formula  symmetry  system  theory  remark  lattice strain Δd/d0 of the (0001) planes [%]
Si5 Sn3  R3m, No. 160  (0001) biaxial strain, ε = +1.6%  LDA  -  -0.741
BiFeO3 (bismuth ferrite)  R3c, No. 161  (0001) biaxial strain, ε = +0.5%  PBEsol  not the ground state  -0.518
S4 Sn1 Ti1  P-3m1, No. 164  (0001) biaxial strain, ε = +1.6%  PBE+D3(BJ)  -  -1.061
Re1 S3 Se1 Sn1  P3m1, No. 156  (0001) biaxial strain, ε = -1.5%  PBE+D3(BJ)  -  0.721
C5 Hf2 Si3  R3m, No. 160  (0001) biaxial strain, ε = +2%  PBE  -  -1.109
TlBiSe2 (thallium bismuth selenide)  R-3m, No. 166  (0001) biaxial strain, ε = +1.2%  PBEsol  -  -1.412
Cd1 La2 Mo1 O6  R-3, No. 148  (0001) biaxial strain, ε = -3%  PBEsol  -  3.644
BaCd2CSe  P3m1  +2% biaxial strain in the (0001) plane  PBE  -  -1.387